{"formula": "non-crystalline La2Si2O7", "case": "reaction Si-O + H2S → Si-SH + H-O of one molecule with one Si-O bond, at one typical bond", "xc": "rev-vdW-DF2 on r²SCAN+rVV10 geometries", "remark": "barely checked against measurements; a learned potential made the glass; probably about 0.2 eV too low, to judge by coupled cluster on molecules; the search is unsure in glasses with a metal; many such bonds gave no path; a higher saddle may lie on the way", "transition-state energy (relative to the free gas and the empty glass) [eV]": 2.41}
{"formula": "bare m-HfO2(-111) surface", "case": "Cl atom (bonded to 2 Hf of the surface) of reacted GeCl4 (split into Cl3Ge (on Hf and O) and Cl (on Hf)), coverage 0.76 × 10¹⁴ cm⁻²", "xc": "r²SCAN+rVV10", "remark": "other products may be lower", "shortest bond length Cl-Hf (to the surface) [Å]": 2.59, "longest bond length Cl-Hf (to the surface) [Å]": 2.99, "height above the adsorbate-free surface's top heavy atom [Å]": 0.9}
{"formula": "amorphous GaZnO_x (Ga/Zn = 5/1)", "case": "O atom (bonded to 3 Ga; 2.47 Å from the defect) at interstitial H (charge -1; as H on metal; nearest metals Ga at 1.6 Å, Ga at 2.1 Å, Ga at 2.5 Å, Ga at 3.0 Å and Ga at 3.7 Å)", "xc": "DFT (r2SCAN)", "remark": "such values missed their lab check; a learned potential made the glass; usually not the lowest form at this charge; includes a lasting rearrangement of the glass", "quadrupole coupling C_Q of ¹⁷O [MHz]": 5.77, "field-gradient asymmetry η": 0.17}
{"formula": "amorphous In-Ga-Zn oxide (In:Ga:Zn = 1:3:6)", "case": "O atom (bonded to 1 In and 3 Zn; 3.55 Å from the defect) at interstitial H (charge -1; as H on metal; nearest metals Zn at 1.7 Å, Zn at 1.9 Å, Zn at 2.0 Å, Zn at 3.1 Å and Zn at 3.4 Å)", "xc": "DFT (r2SCAN)", "remark": "not checked against measurements; a learned potential made the glass; usually not the lowest form at this charge; includes a lasting rearrangement of the glass; without the cell's charged background, about 0.2 eV higher per unit of positive charge; with the core hole its sign may differ", "initial-state O 1s binding-energy shift (relative to its element's mean in the defect-free film) [eV]": -0.01, "initial-state O 1s binding-energy shift (relative to the same atom without the defect) [eV]": 0.00}
{"formula": "Pt", "sg": "Fm-3m", "case": "solute Fe on the (111) surface, unreconstructed, with the B step (close-packed, with a triangular microfacet), on the vicinal (332) surface with terraces 12.8 Å wide, one Fe per 8.3 Å of step, with Fe in place of a step-edge Pt atom", "xc": "DFT-PBEsol", "height above the unrelaxed step edge [Å]": -0.21, "offset from the unrelaxed step edge towards the lower terrace [Å]": -0.26, "shortest Fe-Pt distance [Å]": 2.47}
{"formula": "amorphous InZnO_x (In/Zn = 1/3)", "case": "Zn atom (bonded to 4 O at 1.93 to 2.01 Å), undefected host, quenched structure no. 7", "xc": "r²SCAN with semicore states", "remark": "such values missed their lab check; a learned potential made the glass; the sign means little, as η is near 1", "quadrupole coupling C_Q of ⁶⁷Zn [MHz]": -16.0}
{"formula": "the gas-phase protolysis TaF5 + CH3SH → Ta(CH3S)F4 + HF", "xc": "ωB97X-D3(BJ)", "reaction entropy at 298 K and 1 bar [J/(mol K)]": -11.8, "zero-point contribution to the reaction enthalpy [kJ/mol]": 0.8}
{"formula": "amorphous InZnO_x (In/Zn = 1/5)", "case": "O atom (neighbours Zn at 1.91 Å (which has 4 O), Zn at 1.96 Å (3 O), Zn at 2.03 Å (4 O), In at 2.16 Å (5 O); 2.51 Å from the defect) at an O vacancy (charge 0; the missing O was bonded to 1 In and 3 Zn; nearest metals Zn at 1.7 Å, Zn at 1.7 Å, Zn at 1.7 Å, In at 2.5 Å and In at 3.4 Å)", "xc": "r²SCAN with half a core hole", "remark": "such values missed their lab check; a learned potential made the glass", "shift of the onset of the O K-edge absorption (relative to the same atom without the defect) [eV]": -0.57, "shift of the centroid of the O K-edge absorption (relative to the same atom without the defect) [eV]": -0.29}
{"formula": "Ir(111)-O(2×2) at θ_O = 1/4 ML in fcc sites, after 7.9 nm⁻² of F adsorb", "case": "removal of one surface atom as IrF(g), periodic surface cell, 1.02 nm² in area", "xc": "RPBE//r²SCAN+rVV10", "remark": "not checked against measurements; a rebuilt layer, which a real surface needn't reach; an upper bound", "removal energy (at the easiest site found, with any ligands taken from the surface) [eV]": 5.65}
{"formula": "the intermediate in the aqueous cleavage of the Ge-O bond of Ge(OH)3-OSiH3 (a cluster model of SiGe's oxide) by HF2⁻", "case": "6 further explicit waters, etchant at 1 mol/L, associative path; at this point: adduct", "xc": "ωB97M-V/SMD//B3LYP-D4", "Ge-O Wiberg bond order (bond to the leaving group)": 0.51, "intrinsic atomic orbital charge on the central Ge [e]": 1.76, "intrinsic atomic orbital charge on the leaving O [e]": -0.98, "Ge-F Wiberg bond order (new bond)": 0.48}
{"formula": "Ti5Si3", "sg": "P63/mcm, no. 193", "case": "H(i) migration, at the highest-energy transition state for diffusion along [001], H coordinated by 3 Ti", "xc": "DFT (r2SCAN)", "remark": "rough, from a coarse k-mesh", "relaxation volume [Å³]": 2.1}
{"formula": "tetragonal rutile SnO2", "case": "O-site N, spin magnetic moments of 1 and 2 μB in charge states +4 and +3, respectively, metastable in charge state +4", "xc": "HISS", "remark": "it has rearranged away from the named sites; the same atoms are lower as another defect; one charge is never the lowest (negative U); an unsure charge correction; one vibration describes it poorly; such values missed their lab check", "effective phonon energy (charge +4, along the +4/+3 configuration coordinate) [meV]": 73, "effective phonon energy (charge +3, along the +4/+3 configuration coordinate) [meV]": 33}
{"formula": "bare germanium (001) wafer surface, 2×1 reconstructed", "case": "neutral Te atom on Ge's site, slab model with a 1.28 nm² lateral cell", "xc": "HSE06-D3(BJ)//r²SCAN+rVV10", "remark": "r2SCAN+rVV10 missed its lab check; its electronic state is in doubt; may include the trapping of the dopant's carrier", "segregation energy from the ninth atomic layer to the third atomic layer (between the dimer rows) (negative if favourable) [eV]": -0.87, "segregation energy from the ninth atomic layer to the fourth atomic layer (between the dimer rows) (negative if favourable) [eV]": -0.58, "segregation energy from the ninth atomic layer to the sixth atomic layer (negative if favourable) [eV]": -0.26}
{"formula": "HNMe2 adsorbed on hydroxylated α-Al2O3(0001), with 5.1 terminal OH and 5.1 bridging OH per nm²", "case": "non-dissociative adsorption, θ = 0.73 nm⁻²", "xc": "r²SCAN+rVV10", "remark": "not checked against measurements; at best metastable, as a reacted form is lower in r2SCAN+rVV10; a bond of the surface opens", "adsorption energy (negative if bound) [eV]": -1.39}
{"formula": "beta-Si3N4", "case": "Si-site Sc, charge 0, spin 1/2, about Cs symmetry, nucleus: Si with 4 N at 1.73 to 1.75 Å, 3.33 Å from the atom with the most spin, mean of 4 alike", "xc": "hybrid DFT (HSE06)", "remark": "the isotropic part lacks core polarization", "isotropic ²⁹Si hyperfine coupling a [MHz]": 4.75, "axial ²⁹Si hyperfine coupling b (A∥ = a + 2b) [MHz]": -0.50}
{"formula": "ZrF3 + SiCl3F abstraction channel of the gas-phase ZrF4 + SiCl3 reaction", "xc": "ωB97M-V//ωB97X-D3(BJ)", "Eckart tunneling factor at the highest transition state (100 °C)": 1, "Eckart tunneling factor at the highest transition state (200 °C)": 1, "Eckart tunneling factor at the highest transition state (300 °C)": 1, "Eckart tunneling factor at the highest transition state (400 °C)": 1}